Computed values

## NiVSbO6 (space group P-31c)
r²SCAN+U results
density-of-states mass of conduction electrons: 5.2 mₑ
conduction-band effective DOS at 300 K: 3e+20 cm^-3
gap to the next-higher conduction band in the same spin channel: 0.00 eV
hole effective mass: 5.2 mₑ
density of states effective mass of holes: 6.2 mₑ
300 K effective density of valence-band states N_V: 3.8e+20 cm^-3

## LiLa2TcO6 (space group P2_1/c)
r²SCAN results
density-of-states mass of conduction electrons: 2.6 mₑ
conduction-band effective DOS at 300 K: 1e+20 cm^-3
gap to the next-higher conduction band in the same spin channel: 0.00 eV
spin splitting between the conduction band edges: 0.78 eV
hole effective mass: 5.7 mₑ
density of states effective mass of holes: 6.3 mₑ

## RbPaBi2 (space group R-3m)
r²SCAN+rVV10 results
density-of-states mass of conduction electrons: 13 mₑ
conduction-band effective DOS at 300 K: 1.2e+21 cm^-3
splitting between the lowest and second-lowest conduction bands: 0.05 eV
hole effective mass: 1.6 mₑ
density of states effective mass of holes: 10 mₑ
300 K effective density of valence-band states N_V: 8.4e+20 cm^-3

## PtGe3P2 (space group P1)
r²SCAN results
density-of-states mass of conduction electrons: 0.32 mₑ
conduction-band effective DOS at 300 K: 4.6e+18 cm^-3
splitting between the lowest and second-lowest conduction bands: 0.96 eV
hole effective mass: 0.30 mₑ
density of states effective mass of holes: 0.61 mₑ
300 K effective density of valence-band states N_V: 1.2e+19 cm^-3

## ScSnNbO6 (space group P42nm)
r²SCAN results
density-of-states mass of conduction electrons: 1.3 mₑ
conduction-band effective DOS at 300 K: 3.8e+19 cm^-3
splitting between the lowest and second-lowest conduction bands: 0.80 eV
hole effective mass: 1.9 mₑ
density of states effective mass of holes: 1.9 mₑ
300 K effective density of valence-band states N_V: 6.4e+19 cm^-3

## KSb2Se4 (space group P-1)
r²SCAN+rVV10 results
density-of-states mass of conduction electrons: 1.9 mₑ
conduction-band effective DOS at 300 K: 6.4e+19 cm^-3
splitting between the lowest and second-lowest conduction bands: 0.11 eV
hole effective mass: 0.92 mₑ
density of states effective mass of holes: 1.5 mₑ
300 K effective density of valence-band states N_V: 4.5e+19 cm^-3

## ordered RaTe0.75Se0.25 (space group Cmmm)
r²SCAN+rVV10 results
density-of-states mass of conduction electrons: 0.87 mₑ
conduction-band effective DOS at 300 K: 2e+19 cm^-3
splitting between the lowest and second-lowest conduction bands: 0.00 eV
hole effective mass: 0.91 mₑ
density of states effective mass of holes: 1.4 mₑ
300 K effective density of valence-band states N_V: 4.4e+19 cm^-3

## Ga2CrVO6 (space group R3)
r²SCAN+U results
density-of-states mass of conduction electrons: 8.3 mₑ
conduction-band effective DOS at 300 K: 6.1e+20 cm^-3
gap to the next-higher conduction band in the same spin channel: 1.13 eV
spin splitting between the conduction band edges: 1.08 eV
hole effective mass: 6.9 mₑ
density of states effective mass of holes: 12 mₑ

## YBi3S6 (space group P2_1/m)
r²SCAN+rVV10 results
density-of-states mass of conduction electrons: 0.73 mₑ
conduction-band effective DOS at 300 K: 1.6e+19 cm^-3
splitting between the lowest and second-lowest conduction bands: 0.45 eV
hole effective mass: 1.1 mₑ
density of states effective mass of holes: 1.2 mₑ
300 K effective density of valence-band states N_V: 3.4e+19 cm^-3

## RbRuAsO6 (space group P312)
r²SCAN results
density-of-states mass of conduction electrons: 4.6 mₑ
conduction-band effective DOS at 300 K: 2.5e+20 cm^-3
splitting between the lowest and second-lowest conduction bands: 0.41 eV
hole effective mass: 2.2 mₑ
density of states effective mass of holes: 4.5 mₑ
300 K effective density of valence-band states N_V: 2.4e+20 cm^-3

## W3MoTe2Se6 (space group P3m1)
r²SCAN+rVV10 results
density-of-states mass of conduction electrons: 1.3 mₑ
conduction-band effective DOS at 300 K: 3.9e+19 cm^-3
splitting between the lowest and second-lowest conduction bands: 0.26 eV
hole effective mass: 0.91 mₑ
density of states effective mass of holes: 1.9 mₑ
300 K effective density of valence-band states N_V: 6.5e+19 cm^-3

## C38H38O4 (space group P-1)
r²SCAN+rVV10 results
density-of-states mass of conduction electrons: 2.0 mₑ
conduction-band effective DOS at 300 K: 7e+19 cm^-3
splitting between the lowest and second-lowest conduction bands: 0.14 eV
hole effective mass: 2.8 mₑ
density of states effective mass of holes: 3.7 mₑ
300 K effective density of valence-band states N_V: 1.8e+20 cm^-3